[r²SCAN+rVV10] short-circuited asymmetric capacitor of tetragonal BaTiO3 (001) (P4mm) on SrRuO3(001) with SrO termination, topped by Pt(001), film 17 cation planes thick, TiO2-terminated, cubic perovskite SrRuO3 and fcc Pt both strained to fit the film, abrupt interfaces and a single domain, polarized downward, reached by spontaneous polarization reversal from up (remark: not checked against measurements; sensitive to spin; a band edge is near the Fermi level in r2SCAN+rVV10, so carriers may spill into the film): out-of-plane electric field E_z inside the film (negative if antiparallel to P) = -0.6 MV/cm
[r²SCAN+rVV10] wurtzite ZnO(0001) slab between two CoAl(110) contacts held at equal potential, 8 cation planes thick, CsCl-type CoAl strained to fit the film, single domain (remark: not checked against measurements; an interface reacted; carriers spilled into the film in r2SCAN+rVV10, so barriers and fields reflect a pinned band edge, not the interface): out-of-plane electric field E_z inside the film (negative if antiparallel to P) = 6.6 MV/cm
[r²SCAN+rVV10] a shorted capacitor of polar (Pca21) HfO2 (001) between N-ended HfN(111) electrodes, 8 cation planes thick, rock-salt HfN strained to fit the film, abrupt single-domain model, polarization counted from cubic fluorite (remark: not checked against measurements; the electrode is strained by up to 5.8%; an electrode reconstructed): out-of-plane electric field E_z inside the film (negative if antiparallel to P) = 1.6 MV/cm
[PBEsol on r²SCAN+rVV10 geometries] zero-bias junction of FE Hf0.5Zr0.5O2(001) (Pca2_1) with O-terminated RuO2(100) on both sides, 8 cation planes thick, ordered alloy, rutile RuO2 strained to fit the film, abrupt single-domain model, polarization counted from cubic fluorite, with 1 O added for each outermost cation at its top interface, polarized away from the top interface (remark: not checked against measurements; sensitive to spin): out-of-plane electric field E_z inside the film (negative if antiparallel to P) = -9.4 MV/cm
[RPBE on r²SCAN+rVV10 geometries] zero-bias junction of FE Hf0.5Zr0.5O2(001) (Pca2_1) with N-terminated TiN(111) on both sides, 8 cation planes thick, ordered alloy, rock-salt TiN strained to fit the film, abrupt single-domain model, polarization counted from cubic fluorite, with 1/2 O added and 1/2 H added for each outermost cation at its top interface, polarized toward the top interface (remark: not checked against measurements; an electrode reconstructed): out-of-plane electric field E_z inside the film (negative if antiparallel to P) = 1.5 MV/cm
[PBEsol on r²SCAN+rVV10 geometries] short-circuited metal-insulator-metal stack of hexagonal wurtzite GaN(0001) with MoO2-terminated SrMoO3(001) on both sides, monodomain film of 8 cation layers, SrMoO3 in the cubic perovskite structure strained to match it, abrupt interfaces (remark: not checked against measurements; a band edge is near the Fermi level in r2SCAN+rVV10, so carriers may spill into the film): out-of-plane electric field E_z inside the film (negative if antiparallel to P) = -6.0 MV/cm
[LDA on r²SCAN+rVV10 geometries] wurtzite Ga0.67Sc0.33N(0001) capacitor with Zr-terminated ZrB2(0001) electrodes under short-circuit boundary conditions, film 8 cation planes thick, ordered alloy with zigzag chains of the rarer cation, AlB2-type ZrB2 electrodes strained to fit it, single polarization domain (remark: not checked against measurements; an interface reacted; carriers spilled into the film in r2SCAN+rVV10, so barriers and fields reflect a pinned band edge, not the interface): out-of-plane electric field E_z inside the film (negative if antiparallel to P) = 9.4 MV/cm
[PBEsol on r²SCAN+rVV10 geometries] MFM capacitor at V = 0 (film: Pca21 HfO2 (111), both electrodes: Ru (0001)), 6 cation planes thick, hcp Ru strained to fit the film, abrupt single-domain model, polarization counted from cubic fluorite, with 1/2 F added for each outermost cation at its top interface, polarized toward the top interface (remark: not checked against measurements): out-of-plane electric field E_z inside the film (negative if antiparallel to P) = 0.5 MV/cm
[LDA on r²SCAN+rVV10 geometries] shorted capacitor of polar (Pca21) Hf0.5Zr0.5O2 (001) on Ti-ended TiN(111) and under RuAl(110), 8 cation planes thick, ordered alloy, rock-salt TiN and CsCl-type RuAl strained to fit the film, abrupt single-domain model, polarization counted from cubic fluorite, polarized toward the top interface (remark: not checked against measurements): out-of-plane electric field E_z inside the film (negative if antiparallel to P) = 4.2 MV/cm
[TASK on r²SCAN+rVV10 geometries] MFM capacitor at V = 0 (film: Pca21 Hf0.5Zr0.5O2 (001), both electrodes: W (110)), 8 cation layers thick, ordered alloy, bcc W strained to match the film, abrupt interfaces, single domain, polarization relative to cubic fluorite, 1/2 extra N per outermost cation at the top interface, P pointing toward that interface (remark: not checked against measurements): out-of-plane electric field E_z inside the film (negative if antiparallel to P) = 2.5 MV/cm
[PBEsol on r²SCAN+rVV10 geometries] shorted capacitor of tetragonal (P4mm) PbZr0.5Ti0.5O3 (001) between Ru(0001) electrodes, 11 cation planes thick, ending in PbO, ordered alloy, hcp Ru strained to fit the film, single domain (remark: not checked against measurements; an interface reacted): out-of-plane electric field E_z inside the film (negative if antiparallel to P) = 2.6 MV/cm
[PBEsol on r²SCAN+rVV10 geometries] zero-bias junction of FE Hf0.5Zr0.5O2(001) (Pca2_1) with Ta-terminated TaN(111) on both sides, 8 cation planes thick, ordered alloy, rock-salt TaN strained to fit the film, abrupt single-domain model, polarization counted from cubic fluorite, with 1/2 O removed and 1/2 F added for each outermost cation at its top interface, polarized away from the top interface (remark: not checked against measurements): out-of-plane electric field E_z inside the film (negative if antiparallel to P) = 2.9 MV/cm